{"compound": "zinc-blende GeSi", "space_group": "F-43m", "system": "V on Si's site, ordered model, charge -1, 2 unpaired electrons", "method": "PBEsol (partly with r²SCAN force constants) + T-matrix", "remark": "not checked against measurements; leaves out scattering by the defect's spin or reorientation; from a small supercell, whose images affect the defect strongly; the real, disordered material conducts heat much less well", "resonant frequency of phonon–defect scattering [THz]": 2.0}
{"compound": "amorphous In-Ga-Zn oxide (In:Ga:Zn = 2:3:1)", "system": "O atom (bonded to 3 Ga; 3.64 Å from the defect) at an O vacancy holding one H (charge -1; as H on metal; the missing O was bonded to 1 In, 2 Ga and 1 Zn; nearest metals Zn at 1.5 Å, Ga at 1.8 Å, Ga at 2.1 Å, Zn at 2.6 Å and In at 3.6 Å)", "method": "HSE06 on r²SCAN geometries", "remark": "such values missed their lab check; a learned potential made the glass; metals trap two of the electrons, and in HSE06 such forms are almost never as stable as charge +1", "C_Q(¹⁷O) [MHz]": 5.17}
{"compound": "antiperovskite Sc₃InN", "space_group": "Pm3̄m", "system": "r2SCAN structure", "method": "PBEsol + Boltzmann transport with a constant relaxation time", "remark": "the same calculation in r2SCAN missed its lab check on Hall coefficients for a constant mean free path", "low-field ordinary Hall constant at 295 K (positive if hole-like) [×10⁻¹⁰ m³/C]": -4.11}
{"compound": "amorphous mixed oxide of indium, gallium and zinc in the atomic proportions 1:2:1", "system": "Zn atom (bonded to 4 O and 1 H; to 4 O without the defect; 2.02 Å from the defect) at an O vacancy holding two H (charge 0; as two H on metals; the missing O was bonded to 1 In, 2 Ga and 1 Zn; nearest metals Zn at 1.9 Å, Ga at 2.0 Å, In at 2.2 Å, Ga at 3.0 Å and Ga at 3.2 Å)", "method": "r2SCAN meta-GGA", "remark": "not checked against measurements; a learned potential made the glass; includes a lasting rearrangement of the glass; with the core hole its sign may differ", "initial-state Zn 1s core-level binding energy shift relative to the Zn average in the defect-free film [eV]": -0.30, "defect-induced initial-state shift in the Zn 1s binding energy of the same atom [eV]": 0.13}
{"compound": "monoclinic (P21/c) ZrO₂ where Ga occupies 6.25% of the cation sites and F occupies 3.12% of the anion sites", "system": "stress-free, one quasi-random Zr30Ga2O62F2 cell", "method": "HSE06 on r²SCAN+rVV10 geometries", "remark": "not checked against measurements", "highest occupied level relative to that of the polar Pca2_1 phase, aligned at the anions [eV]": 0.01, "anion-aligned conduction band edge, with the polar Pca21 phase's conduction band edge as zero [eV]": -0.33}
{"compound": "gas-phase reaction MoO2Br2 + Si(OCH3)(OSiH3)3 → MoO(OSi(OSiH3)3)(CH3O)Br2", "system": "second reactant: a molecular model of a methoxy group; surface modeled: silica", "method": "ωB97X-D3(BJ)", "atomic charge of Mo in the first reactant from Hirshfeld population analysis [e]": 0.83, "bond distance d(Si–O) (reactant 2, reacting bond) [Å]": 1.62, "Mayer bond index for the Si-O bond that reacts in the second reactant": 1.24, "partial atomic charge (Hirshfeld) on the reacting silicon of the second reactant [e]": 0.6}
{"compound": "Cu-atom interstitial in amorphous SiCN:H film material with hydrogen concentration of 21 at.%", "system": "mean over cells' lowest sites", "method": "PBEsol on r²SCAN geometries", "remark": "not checked against measurements; the glass is a bond-switching model; the guest binds to a flaw of the glass in some cells; charge or spin leaves the guest in some cells", "transition level ε(0/-) measured from the VBM [eV]": 1.38}
{"compound": "OH- and H-passivated Si(100)-2×1 with one of each per dimer, lined up on opposite sides of the dimer row", "system": "reaction O-H* + SiH2Cl2 → O-SiH2Cl* + HCl (first ligand exchange), 1.18 nm² cell", "method": "HSE06-D3(BJ)//r²SCAN+rVV10 with a CCSD(T) cluster correction", "remark": "r2SCAN+rVV10 missed its lab check on barriers", "energy barrier relative to the adsorbed reactants [eV]": 0.55, "relative energy of the TS (separated reactants = 0) [eV]": 0.01, "reverse activation barrier E_a,r with respect to the adsorbed products [eV]": 0.77, "effective activation barrier E_eff (maximum height of any state above any preceding state, desorption included) [eV]": 0.55}
{"compound": "a-Ta₂O₅ with an OH site density of 4.7 sites/nm²", "system": "reaction [C5H13O2Si]* + Ru(tmm)(CO)3 → [C5H13O2Si]Ru(tmm)(CO)2* + CO (Ru(tmm)(CO)3 = tricarbonyl(trimethylenemethane)ruthenium) at a full inhibitor layer of trimethoxy(propyl)silane (bound by Si(nPr)(OMe)3 + H* → SiC5H13O2* + CH4O; 1.6 per nm²), 1.27 nm² cell, gas at 10 Pa", "method": "transition-state theory on HSE06-D3(BJ)//r²SCAN+rVV10", "remark": "not checked against measurements; an unconfirmed saddle; one patch of a glass that a learned potential made; the slab has a lower form; with estimated vibrations", "log10 of the net rate per site in s⁻¹ at 150 °C, ignoring competing reactions": -15.8, "log10 of the net rate per site in s⁻¹ at 250 °C, ignoring competing reactions": -12.8, "log10 of the net rate per site in s⁻¹ at 350 °C, ignoring competing reactions": -10.8}
{"compound": "bare (111)-oriented rhodium surface", "system": "Cl atom (in ClSi; bonded to Si) of reacted SiH3Cl (split into ClSi (on Rh) and 3 × H (on Rh)), coverage 1.01 per nm²", "method": "r²SCAN ΔSCF on r²SCAN+rVV10 geometries", "remark": "its lab check passed, but had no case like this; other products may be lower", "BE(Cl 2p3/2) relative to the Fermi edge with single-line experimental calibration [eV]": 199.15}
{"compound": "amorphous mixed oxide of indium, gallium and zinc in the atomic proportions 4:2:3", "system": "In atom (bonded to 6 O at 2.09 to 2.25 Å) (the lower in coupling of 2 such), defect-free, quenched sample 2", "method": "r2SCAN meta-GGA", "remark": "such values missed their lab check, which had only other elements; a learned potential made the glass", "¹¹⁵In quadrupole coupling C_Q (eQV_zz/h) [MHz]": 86, "electric-field-gradient (EFG) asymmetry η": 0.85}
{"compound": "reaction Pt(CH₃)₂* + O* → Pt(CH₂)(CH₃)* + OH* on the Pt(111) surface", "method": "r²SCAN+rVV10//rev-vdW-DF2", "remark": "the same calculation in rev-vdW-DF2 missed its lab check", "transition-state energy relative to the separately adsorbed reactants [eV]": 1.19}
{"compound": "gaseous Nb(SiH3)Cl4⁻", "system": "doublet, anion of: tetrachloro(silyl)niobium", "method": "ωB97X-D3(BJ)", "ZPE correction [eV]": 0.791}
{"compound": "NiSi", "space_group": "Pnma", "system": "Fe migration by the interstitial mechanism, axes b < a < c", "method": "PBEsol on r²SCAN geometries", "remark": "not checked against measurements", "activation energy for migration in the [010] direction [eV]": 2.57, "barrier to migration parallel to the (100) plane [eV]": 2.76, "migration barrier in all three dimensions [eV]": 3.47, "transition-state solution energy of Fe, highest saddle, vs. elemental bulk Fe [eV]": 3.32, "energy cost of the true interstitial over the most stable form, where it replaces a host atom on its site [eV]": 0.90, "E_m for the direct interstitial mechanism, solute never residing on a host site [eV]": 2.56}
{"compound": "gaseous In(O2CH)2⁺", "system": "singlet, cation of: bis(formato)indium", "method": "ωB97X-D3(BJ)", "ZPE correction [eV]": 1.321}
{"compound": "hydroxylated monoclinic HfO2(-111), with 2.3 terminal OH and 2.3 bridging OH per nm²", "system": "surface Hf atom (bonded to 6 O and H, and to C of the adsorbate; 1.6 Å below the adsorbate-free surface's top heavy atom) beside intact adsorbed ZnEt2, coverage 0.76 per nm²", "method": "PBEsol ΔSCF on r²SCAN+rVV10 geometries", "remark": "its lab check passed, but had no case like this; less sure for a transition metal in a compound", "Hf 4f7/2 core-level shift with respect to the substrate line [eV]": 0.07}
{"compound": "a-GaZnO (Ga:Zn = 1:5)", "system": "11 O atoms (those within 4 Å of the defect) at interstitial H (charge -1; as H on metal; nearest metals Zn at 1.6 Å, Zn at 1.7 Å, Zn at 2.2 Å, Zn at 2.8 Å and Zn at 3.2 Å)", "method": "r2SCAN meta-GGA", "remark": "not checked against measurements; a learned potential made the glass; usually not the lowest form at this charge; includes a lasting rearrangement of the glass; without the cell's charged background, about 0.2 eV higher per unit of positive charge", "mean O 1s binding energy shift in the initial-state approximation, relative to the same atoms without the defect [eV]": -0.14}
{"compound": "aqueous [Fe(C2H7O7P2)(OH)(H2O)4]⁺", "system": "octahedral, sextet, ligand bound by 1 phosphoryl O, protonated at alcohol O and phosphoryl O ×3; ligand, in any protonation state: 1-hydroxyethane-1,1-diphosphonate", "method": "ωB97M-V/SMD//B3LYP-D4 with no outer waters", "Wiberg bond order from Fe to the ligand's phosphoryl O": 0.40, "bond order between iron and coordinated OH⁻ from Wiberg analysis": 0.50, "WBI_min(Fe–OH2)": 0.18, "highest Wiberg bond index (WBI) between Fe and a coordinated water molecule": 0.24}
{"compound": "NH₂ overlayer on Ru(101̄5)", "system": "1.35 nm² cell", "method": "RPBE//rev-vdW-DF2", "E_f per adsorbate at 0.7 nm⁻² (average, referenced to NH₃(g) and H₂(g)) [eV]": -0.83, "E_f per adsorbate at 3.0 nm⁻² (average, referenced to NH₃(g) and H₂(g)) [eV]": -0.77, "E_f per adsorbate at 5.9 nm⁻² (average, referenced to NH₃(g) and H₂(g)) [eV]": -0.45, "E_f per adsorbate at 8.9 nm⁻² (average, referenced to NH₃(g) and H₂(g)) [eV]": -0.18, "E_f per adsorbate at 10.3 nm⁻² (average, referenced to NH₃(g) and H₂(g)) [eV]": -0.02, "E_f per adsorbate at 11.8 nm⁻² (average, referenced to NH₃(g) and H₂(g)) [eV]": 0.15}
{"compound": "polar o-phase (Pca21) ZrO₂ (100) film with 6 layers of metal ions and vacuum on both sides", "system": "polar axis c, at +3% biaxial strain, bare", "method": "one-shot HSE06 on r²SCAN+rVV10 orbitals and geometries", "remark": "not checked against measurements", "energy of the corresponding bulk at the same strain with respect to unstrained monoclinic (P21/c) bulk [meV per cation]": 154.4}
{"compound": "amorphous mixed oxide of indium, gallium and zinc in the atomic proportions 10:1:1", "system": "O atom (bonded to 3 In at 2.03 to 2.14 Å), defect-free, quenched sample 3", "method": "LAK on r²SCAN geometries", "remark": "such values missed their lab check; a learned potential made the glass", "C_Q(¹⁷O) [MHz]": 3.30}
{"compound": "underdense amorphous InGaZnO₄ of density 5.24 g/cm³", "system": "Zn atom (bonded to 4 O; 3.73 Å from the defect) at an O vacancy (charge +2; the missing O was bonded to 1 In, 2 Ga and 1 Zn; nearest metals Ga at 1.9 Å, Ga at 2.0 Å, Zn at 2.1 Å, In at 2.5 Å and Zn at 3.7 Å)", "method": "LAK on r²SCAN geometries", "remark": "such values missed their lab check; a learned potential made the glass; includes a lasting rearrangement of the glass", "nuclear quadrupole coupling constant C_Q of ⁶⁷Zn [MHz]": 24.6}
{"compound": "4H-SiC", "system": "substitutional B impurity at the C site next to the H interstitial, 4H polytype, charge 0, on the C site with 4 Si at 1.89 Å, atom: B with 1 H at 1.18 Å and 4 Si at 1.94 to 2.03 Å, part of the defect", "method": "PBEsol ΔSCF on r²SCAN geometries", "remark": "such values missed their lab check, which had only other elements", "B 1s binding energy minus that of boron substituting for silicon in charge state -1 [eV]": -1.87}
{"compound": "a-SiO₂ with an OH site density of 4.1 sites/nm²", "system": "reaction O-[C4H12NSi]* + CoCp2 → O-Co(C5H5)* + [C4H12NSi]C5H5 (CoCp2 = bis(cyclopentadienyl)cobalt) at a full inhibitor layer of bis(dimethylamino)dimethylsilane (bound by SiMe2(NMe2)2 + H* → SiC4H12N* + C2H7N; 2.1 per nm²), less one molecule per cell,, 1.45 nm² cell, gas at 10 Pa", "method": "transition-state theory on optB88-vdW//r²SCAN+rVV10", "remark": "not checked against measurements; from a constrained structure, not a true saddle; one patch of a glass that a learned potential made; the final products' energy is unknown; the reference layer relaxed to a lower form; the slab has a lower form; with estimated vibrations", "log10 of the net rate per site in s⁻¹ at 150 °C, ignoring competing reactions": -29.7, "log10 of the net rate per site in s⁻¹ at 250 °C, ignoring competing reactions": -24.2, "log10 of the net rate per site in s⁻¹ at 350 °C, ignoring competing reactions": -20.4}
{"compound": "the reaction CH3CH2CH2* → CH3CH2CH* + H* on N/Ti-terminated TiN(100)", "method": "r²SCAN+rVV10//rev-vdW-DF2", "remark": "not checked against measurements", "energy of reaction with all species adsorbed separately [eV]": 1.37}
{"compound": "reaction Mo(CH₂CHCHCH₂)* + O* → Mo(CH₂CHCCH₂)* + OH* on the Mo(110) surface", "method": "RPBE//rev-vdW-DF2", "remark": "this method puts whole depositions too far uphill; a bond is so stretched that an adsorbate may be little more than its pieces", "energy of reaction with all species adsorbed separately [eV]": 1.01}
{"compound": "reaction Al(C₂H₅)₃* + IrCl(CO)₃* → Al(C₂H₅)₃Cl* + Ir(CO)₃* on the Al/Ir-terminated IrAl(110) surface", "method": "RPBE//rev-vdW-DF2", "remark": "this method puts whole depositions too far uphill; a bond is so stretched that an adsorbate may be little more than its pieces", "energy of reaction with all species adsorbed separately [eV]": -0.29}
{"compound": "substitutional defect Mn_Hf in an unsupported 1T-HfS₂ sheet one monolayer thick", "method": "r²SCAN+rVV10", "remark": "the carrier is lower when delocalised; one charge is never the lowest in HSE06 (negative U); such values missed their lab check", "transition level ε(2+/+) measured from the VBM [eV]": 0.17, "transition level ε(2+/+) measured down from the CBM [eV]": 1.45, "(+2/+1) transition level referenced to vacuum [eV]": -6.53, "transition level ε(+/0) measured from the VBM [eV]": -1.26, "transition level ε(+/0) measured down from the CBM [eV]": 2.89, "(+1/0) transition level referenced to vacuum [eV]": -7.97}
{"compound": "3C-SiC:Bi (F-43m, 0.926% of Si sites, [Bi] = 4.5×10²⁰ cm⁻³)", "system": "periodic array of neutral dopants, at the undoped r2SCAN lattice, no spin-orbit coupling", "method": "r2SCAN meta-GGA", "remark": "not checked against measurements", "calculated band gap of the pristine host [eV]": 1.720}
{"compound": "freestanding (001)-oriented brookite (Pbca) TiO₂ film 6 cation layers thick", "system": "indexed on a 9.2 × 5.4 × 5.1 Å cell, with 1 × (O replaced by 2 F) on each face per 50 Å² cell", "method": "one-shot HSE06 on r²SCAN+rVV10 orbitals and geometries", "remark": "not checked against measurements", "γ_surf (mean of both faces, relative to the crystal and free HF and H2O at 0 K) [J m⁻²]": 0.43, "E(products) − E(reactants) per O replaced by 2 F when the clean slab reacts with HF and liberates H₂O [eV]": -1.603, "ionisation energy minus that of the adsorbate-free film (taken from the bulk valence band edge, mean of both sides) [eV]": 0.31}
{"compound": "adsorbed cyclo[CH₂CH₂CH₂CH₂CH₂CH₂CH₂CH₂] on the Si-terminated IrSi(011) surface (axes b < a < c)", "method": "rev-vdW-DF2", "remark": "this method missed its lab check on binding energies", "harmonic Gibbs free energy of adsorption at 10 Pa and 200 °C [eV]": 0.58, "harmonic Gibbs free energy of adsorption at 10 Pa and 300 °C [eV]": 0.82, "harmonic Gibbs free energy of adsorption at 10 Pa and 400 °C [eV]": 1.06}
{"compound": "zinc-blende AlP", "system": "substitutional Mg impurity at the Al site, with the pure elements as reservoirs", "method": "HSE06 hybrid DFT", "remark": "not checked against measurements", "defect formation energy E^f for a mid-gap Fermi level [eV]": 0.95, "defect charge state q (E_F at midgap) [e]": -1, "formation energy at the VBM for charge state 0 [eV]": 1.70, "formation energy at the VBM for charge state -1 [eV]": 2.10}